DFT results

Crystal, System, Theory, Remark, Result
monoclinic HfO2, "pair made of a Sc-on-Hf substitution and Cu in an interstitial position, spin-polarized, total moment 1 μB at charge state -1 and 0 μB at charge state -2", HISS, one charge is never the lowest (negative U); such values missed their lab check, vertical photoionization energy (electron release from charge -2) 1.99 eV
amorphous SiO2 surface carrying 4.1 × 10¹⁴ OH/cm², "band of the Si-O stretch of OH bonded to Si (mixed with the Si-O stretch of O bonded to Ru and Si; the higher in wavenumber of 2 such; one mode per cell) at the reacting site after the step O-H* + O-Ru(EtCp)* → (O)2Ru* + EtCpH (earlier: Ru(EtCp)(dmpd) binds at O-H and loses dmpd as Hdmpd; dmpd = 2,4-dimethylpentadienyl), 1.5 nm² surface cell", r²SCAN+rVV10, "one small patch, and a learned potential made the glass; the product may have lower forms", mean length of the stretching bonds 1.609 Å; Cartesian force constant between the bond's two atoms (along the bond) 30.1 eV/Å²; share of the named motion in the band 66 %